We ran ωB97X-D3(BJ) on gaseous Y(iPr-fmd)3 (name: tris(N,N'-diisopropylformamidinato)yttrium) and found that its Hirshfeld charge on the Y atom is 0.64 e and its Hirshfeld charge on each N,N'-diisopropylformamidinato ligand is -0.21 e.